DFT results

1. tetragonal Ni4Au3 (100) (space group No. 139), 5.5 Å film: PBEsol density of states within about 0.2 eV of the Fermi level 1.722 states/eV per atom, spin polarisation near the Fermi level -75.79 %, largest spin moment on one atom 0.708 μB
2. tetragonal Sc9ZrAl2 (space group No. 123): r²SCAN lattice constant a 4.463 Å, lattice constant c 13.61 Å